single Cl adatom on bare CoSi2(111), ending in a Si-Co-Si trilayer by RPBE (remark: the same calculation in r2SCAN+rVV10 missed its lab check on barriers) -> hopping diffusion barrier in the easiest direction 0.179 eV
amorphous Al2O3 with an amorphous ZrO2 overlayer, O atom (bonded to 1 H at 1.01 Å, 1 Al at 1.82 Å and 1 Zr at 2.41 Å; bonded to the added H; 1.0 Å into the amorphous Al2O3 from the interface) at interstitial H (charge +1; 1.8 Å into the amorphous Al2O3 from the interface) in a stack by HSE06 ΔSCF (remark: atoms' shifts narrowly missed their lab check; one small model of the interface; includes this model's interface dipole) -> core-level O 1s binding-energy shift (relative to the mean line inside the amorphous ZrO2 without the defect) 2.22 eV
bare anatase TiO2(101), N atom (bonded to N, and to Ti of the surface) of intact adsorbed N2O, coverage 0.86 per nm² by HSE06 ΔSCF on r2SCAN+rVV10 geometries (remark: less sure, as electrons probably drifted into a level that the hole pulls down) -> core-level N 1s binding energy (from the vacuum level of the adsorbate-free surface, calibrated to one measured line) 407.73 eV
luzonite Ga3AlAs4, S atom occupying an As lattice site, atomically ordered alloy by DFT-HSE06 (remark: this method missed its lab check) -> highest stable charge 1 e, lowest stable charge 0.00 e
the reaction Si2H6* → SiH3SiH2* + H* on Si-terminated NiSi2(111) precovered with 1.7 PF3 per nm², 1.15 nm² cell by harmonic transition-state theory on rev-vdW-DF2 (remark: this method missed its lab check on clean surfaces' barriers; an adsorbed state may be short-lived) -> log10 of the backward rate constant in s⁻¹ (300 °C, per site at unit coverages) 1.1
sulfur adatom on ruthenium (10-10) by transition-state theory on r2SCAN+rVV10 with PBEsol's prefactor (remark: this method missed its lab check on barriers; the slab's magnetism may be an artefact) -> rate per path of hopping in the easiest direction (25 °C) 460 s⁻¹, rate per path of hopping in the easiest direction (100 °C) 47000 s⁻¹, rate per path of hopping in the easiest direction (250 °C) 9.1e+06 s⁻¹, rate per path of hopping in the easiest direction (400 °C) 1.7e+08 s⁻¹
hydroxylated rutile SnO2(110) with terminal OH groups at 4.7 per nm² and bridging OH groups at 4.7 per nm², O atom (in CH4GaO; bonded to H and Ga; accepting an H bond from O, donating an H bond to O) of the adsorbed product of the step O-GaMe2* + H2O → O-GaMe(OH)* + CH4 (earlier: GaMe3 binds at O-H and loses Me as CH4), adsorption density 0.78 nm⁻² by r2SCAN ΔSCF on r2SCAN+rVV10 geometries (remark: its lab check passed, but had no case like this; the product may have lower forms) -> core-level O 1s binding energy (from the vacuum level of the adsorbate-free surface, calibrated to one measured line) 536.63 eV, core-level O 1s binding-energy shift (relative to the substrate's own line) 0.63 eV, initial-state part of the O 1s shift (relative to the substrate's own line) -0.58 eV, final-state (screening) part of the O 1s shift (relative to the substrate's own line) 1.21 eV
transition state of the gas-phase reaction Ru(cyclo[CHCHCHCHN])(EtCp) + Si(NH2)4 → Ru(cyclo[CHCHCHCHN])(NH2) + Si(NH2)3(cyclo[C(CH2CH3)CHCHCHCH]), singlet path, step 1 of 2; second reactant: a molecular model of an amino group; surface modeled: silicon nitride by ωB97X-D3(BJ) -> Ru-C distance (bond that the reaction breaks) 2.09 Å, Ru-C Mayer bond order (bond that the reaction breaks) 1.68, Si-N distance (bond that the reaction breaks) 1.84 Å, Si-N Mayer bond order (bond that the reaction breaks) 0.84, Ru-N distance (bond that the reaction forms) 2.10 Å, Ru-N Mayer bond order (bond that the reaction forms) 0.53
GaN, complex of a Cd atom occupying a Ga lattice site and a Ca atom occupying a Ga lattice site, ground-state configuration in each charge state by DD-r2SCAN (remark: the spin is unsure; not checked against measurements) -> lowest principal value of the elastic dipole (positive if it expands the crystal) (charge +1, Fermi level at the valence band top) 21.1 eV, middle principal value of the elastic dipole (positive if it expands the crystal) (charge +1, Fermi level at the valence band top) 25.6 eV, highest principal value of the elastic dipole (positive if it expands the crystal) (charge +1, Fermi level at the valence band top) 32.1 eV
a-In-Ga-O (cation ratio In:Ga = 3:1), O atom (of those within 4 Å) whose 1s level changes most at interstitial H (charge -1) by LAK ΔSCF on r2SCAN geometries (remark: not checked against measurements; a learned potential made the glass; without the cell's charged background, about 0.2 eV higher per unit of positive charge; some sites may ionize in a larger cell; some sites aren't minima in HSE06; some sites include a lasting rearrangement of the glass; most sites probably have a lower form) -> core-level O 1s binding-energy shift (relative to its element's mean in the defect-free film, mean over the 8 sites where it's bonded to 4 In) -0.63 eV, core-level O 1s binding-energy shift (relative to its element's mean in the defect-free film, mean over the 3 sites where it's bonded to 1 In and 2 Ga) 0.20 eV
O_i point defect near the interface of a-HfO2 on a-Al2O3, 1.9 Å into the amorphous Al2O3 from interface 1, bonded to 1 Al + 2 Hf at charge +2, bonded to 2 Al + 1 Hf at charge -2, Fermi level at the VBM of amorphous HfO2, against O2 molecules by HISS (remark: one site in one model; the defect moves or rebonds away from this site; not converged with the cell's size; its depth differs with its charge; not checked against measurements) -> formation energy (charge +2) -2.13 eV, formation energy (charge -2) 6.35 eV
hydrogen loss from adsorbed CH3CH2OH (CH3CH2OH* → CH2CH2OH* + H*) on the Rh(111) slab carrying 1.9 preadsorbed C5H4Me groups per nm², in-plane cell area 1.57 nm² by rev-vdW-DF2 (remark: not checked against measurements) -> reaction energy (each species adsorbed separately) 0.01 eV
InP, complex of a P-on-In antisite defect and a N atom occupying a P lattice site, charge +1, spin 1/2, about C3v symmetry, nucleus: P with 3 P at 2.26 Å, part of the defect, 3.23 Å from the atom with the most spin by DD-PBE0 on HSE06 geometries (remark: this charge is never the stable one) -> net spin on the atom (in its Voronoi cell) 0.059 electrons
anatase TiO2 with 1 Ga for Ti and 1 P for Ti in 16 formula units, lowest arrangement found, stress-free by r2SCAN+rVV10 (remark: this method missed its lab check; the rutile cell can't hold a distortion that may lower it; these methods wrongly put other TiO2 phases below rutile) -> energy relative to the rutile phase -2.9 meV per formula unit
clean nickel (111) surface, ordered monolayer of the amine C10H6F17N (R-NH2 → RNH2*, R = 1H,1H,2H,2H-perfluorodecyl), 3.21 molecules/nm², 1 per cell by rev-vdW-DF2 (remark: this kind of calculation missed its lab check) -> monolayer thickness (from the uncoated surface's top atom to the molecules', not counting H) 12.2 Å
GaAs, Hf atom occupying a Ga lattice site, charge 0, spin 1/2, about D2 symmetry, nucleus: Ga with 4 As at 2.44 to 2.46 Å, 4.06 Å from the atom with the most spin, mean of 4 alike by DFT-HSE06 (remark: the isotropic part lacks core polarization) -> isotropic ⁶⁹Ga hyperfine coupling a 15.4 MHz, axial ⁶⁹Ga hyperfine coupling b (A∥ = a + 2b) 0.32 MHz
a-In-Zn-O (cation ratio In:Zn = 2:1), In atom (bonded to 5 O; to 6 O without the defect; 3.85 Å from the defect) at an O vacancy (charge +2; the missing O was bonded to 2 In and 1 Zn; nearest metals In at 2.4 Å, Zn at 2.6 Å, In at 2.8 Å, In at 3.0 Å and In at 3.1 Å) by DFT-r2SCAN (remark: not checked against measurements; a learned potential made the glass; without the cell's charged background, about 0.2 eV higher per unit of positive charge; with the core hole its sign may differ) -> initial-state In 1s binding-energy shift (relative to its element's mean in the defect-free film) 0.01 eV, initial-state In 1s binding-energy shift (relative to the same atom without the defect) 0.20 eV
amorphous form of AlF3, ligand transfer F* + AlH(CH3)2 → H* + AlF(CH3)2, which hands H to a top Al atom (originally bonded to 5 F), surface area of 1.39 nm² per cell by ωB97M-V//r2SCAN+rVV10 (remark: r2SCAN+rVV10 missed its lab check on barriers; a higher saddle may lie on the way; one site of one small amorphous model; the barrier may be largely the molecule's release from another site) -> activation barrier (from the adsorbed state) 0.87 eV, transition-state energy (relative to the separated reactants) -1.03 eV, reverse barrier (from the adsorbed products) 0.41 eV
hydroxylated monoclinic ZrO2(-111), with 4.5 bridging OH per nm², C atom (bonded to 2 H, C and S) of intact adsorbed BuSH, coverage 0.75 per nm² by HSE06 ΔSCF on r2SCAN+rVV10 geometries (remark: its lab check passed, but had no case like this; at best metastable, as a reacted form is lower; a bond of the surface opens) -> core-level C 1s binding energy (from the vacuum level of the adsorbate-free surface, calibrated to one measured line) 290.17 eV
the transition state of the gas-phase ligand exchange Ti(CH3)Cl3 + Al(C2H5)3 → Ti(C2H5)Cl3 + Al(C2H5)2(CH3), singlet path, step 1 of 2 by ωB97X-D3(BJ) -> Ti-C distance (bond that the reaction breaks) 2.06 Å, Ti-C Mayer bond order (bond that the reaction breaks) 1.12, Al-C distance (bond that the reaction breaks) 1.97 Å, Al-C Mayer bond order (bond that the reaction breaks) 0.98, Ti-C distance (bond that the reaction forms) 3.09 Å, Ti-C Mayer bond order (bond that the reaction forms) 0.12
AlN(10-10) passivated with one OH group on every outermost Al and one H atom on every outermost N, band of the Al-O stretch of OH bonded to Al (mixed with the bend of OH bonded to Al; motion of the slab's own bonds; 4 modes per cell) at the reacting site before the step O-H* + HfCl4 → O-HfCl3* + HCl, in-plane cell area of 0.9 nm² by HSE06-D3(BJ) -> harmonic wavenumber (intensity-weighted mean) 795 cm-1
amorphous SiO2 with 4.1 F per nm², ligand transfer F* + GaCl3 → Cl* + GaFCl2, which hands Cl to a top Si atom (originally bonded to 3 O and 1 F), 1.45 nm² cell by r2SCAN+rVV10 (remark: one patch of a glass that a learned potential made; the surface is metastable, as it has a lower form) -> length of the new Cl-Si bond in the product 2.01 Å
intermediate in the aqueous oxidation of the Si-Si bond of SiF3-Si(GeH3)3 (a cluster model of SiGe) by H2O2, 3 further explicit waters, etchant at 1 mol/L, multistep oxidation; at this point: adduct by B3LYP-D4/C-PCM -> Si-Si distance (bond to the leaving group) 2.360 Å, Si-O distance (new bond) 1.802 Å, angle between the new bond and the bond to the leaving group 86 degrees
wurtzite-type AlN with Y substituting 16.7% of the cations in c-axis-oriented columns, stress-free Al40Y8N48 supercell, coherent polarization reversal via the layered hexagonal structure by DFT (LDA) (remark: the same calculation in r2SCAN+rVV10 missed its lab check; real films switch at far lower fields) -> intrinsic coercive field from the path's steepest slope (forward) 28.9 MV/cm, intrinsic coercive field from the path's steepest slope (backward) 28.9 MV/cm
near-interface C_O with added H in a-SiO2/a-InGaZnO4 (model 2), 6.6 Å from interface 1 on the amorphous InGaZnO4 side by DFT-r2SCAN (remark: one site in one model; a metastable level in HSE06; the glass itself may hold the carrier; the passivant doesn't stay bonded at the defect; the same calculation in HSE06 missed its lab check) -> transition level above valence band of amorphous InGaZnO4 (0/-1) 0.80 eV
reactant complex of the gas-phase oxidative addition Ru(acac)2(CO) + CH3CH2I → Ru(C2H5)(acac)2I(CO), singlet; acac: acetylacetonate by r2SCAN-D4//ωB97X-D3(BJ) (remark: not checked against measurements) -> enthalpy at 298 K relative to the separated reactants -78.9 kJ/mol
wz-ZnS with a cation-site Mg concentration of 25%, cell and ions relaxed to zero stress, one Zn36Mg12S48 SQS cell, single ferroelectric domain by DFT-PBEsol (remark: not checked against measurements) -> piezoelectric constant d33 4.2 pm/V, piezoelectric constant d31 -2.3 pm/V, piezoelectric constant d15 -5.7 pm/V, piezoelectric constant d33,f of a clamped film (along c) 2.49 pm/V
amorphous In2O3, In atom (with a share of the trapped electrons; neighbours O at 2.12, 2.13, 2.19 and 2.38 Å; nearest metal In at 2.77 Å; 4.03 Å from the defect) at interstitial H (charge -1; as a hydroxyl; nearest metals In at 2.7 Å, In at 2.8 Å, In at 2.9 Å, In at 3.2 Å and In at 3.7 Å) by HSE06 ΔSCF on r2SCAN geometries (remark: not checked against measurements; a learned potential made the glass; metals trap two of the electrons, and in HSE06 such forms are almost never as stable as charge +1; without the cell's charged background, about 0.2 eV higher per unit of positive charge) -> core-level In 3d binding-energy shift (relative to its element's mean in the defect-free film) -0.10 eV
Mo2C (Pbcn), uniaxial tension along [010] in the ζ-Fe2N-type cell (a < c < b), remaining stress components fully relaxed by DFT-r2SCAN -> Young's modulus (at small strain) 386 GPa
T-phase (P42/nmc) Hf0.5Zr0.5O2 (112) film with 7 layers of metal ions and vacuum on both sides, indices based on a 3.6 × 3.6 × 5.2 Å unit cell, layered Hf/Zr ordering, bare surfaces by r2SCAN+rVV10 (remark: not checked against measurements; it may have no barrier to the lower form; only metastable) -> mean bond length of O bound to 2 cations (at the face with the lower vacuum level) 2.01 Å, mean Bader charge of O bound to 2 cations (at the face with the lower vacuum level) -1.25 e, mean bond length of O bound to 3 cations (at the face with the lower vacuum level) 2.11 Å, mean Bader charge of O bound to 3 cations (at the face with the lower vacuum level) -1.31 e
SiH3N(CH3)2* splitting into N(CH3)2* and SiH3* on the (112) facet of tetragonal WSi2, Si-terminated, with 18.5 W per nm² preadsorbed, in-plane cell area 1.24 nm² by harmonic transition-state theory on optB88-vdW//rev-vdW-DF2 (remark: the same calculation in rev-vdW-DF2 missed its lab check on clean surfaces' barriers; the barrier may be too high, as the path starts above the reactants' lowest state; the layer is metastable; may be too fast, as any rise to the separated fragments isn't counted; further bonds break past the saddle) -> log10 of the reaction probability per collision from the gas (300 °C) 0.0
a-In–Ga–Zn–O with cation ratio In:Ga:Zn = 1:3:2, Ga atom (bonded to 4 O; 2.98 Å from the defect) at interstitial H (charge +1; as a hydroxyl; nearest metals Zn at 2.3 Å, Ga at 2.3 Å, Zn at 2.8 Å, Ga at 2.9 Å and Ga at 3.0 Å) by HSE06 on r2SCAN geometries (remark: such values missed their lab check; a learned potential made the glass; includes a lasting rearrangement of the glass) -> quadrupole coupling C_Q of ⁷¹Ga 14.4 MHz